Simulation summary

| Formula | Symmetry | System | Functional | Remark | E$_f$(q = +4, E$_F$ = E$_{VBM}$) [eV] | E$_f$(q = +3, E$_F$ = E$_{VBM}$) [eV] |
|---|---|---|---|---|---|---|
| rhombohedral yttrium oxide fluoride | R$\bar{3}$m | interstitial Au, best-case growth conditions for incorporation, μ_Au = 0 eV with the elemental standard state as zero | r²SCAN with HSE06 band edges | a lower state may be missing; an unsure finite-size correction; not checked against measurements | -1.08 | -0.60 |